Computed values

| crystal | symmetry | functional | remark | energy of mixing from BaCu2Te2 and BaCu2Se2 in the Pnma structure [meV/atom] |
|---|---|---|---|---|
| monoclinic Cu8Ba4Te3Se5 | Pm | r2SCAN | doubtful: it includes the strain energy of another functional's geometry | 19.77 |